Simulation summary

Q: What does DFT-PBEsol give for a single copper adatom on two pseudomorphic layers of Co on Cu(100) (remark: not checked against measurements; the added element's arrangement is assumed)?
A: The hopping barrier along the easiest diffusion direction is 0.504 eV and the Ea (exchange mechanism, adatom with surface atom) is 1.022 eV.